At the DFT (PBEsol) level, a (110) slab of cubic columbium carbide (film thickness 12.6 Å) shows an E_vac − EF of 3.9 eV. When NbC (Fm-3m) is measured, the work function is 3.8 eV.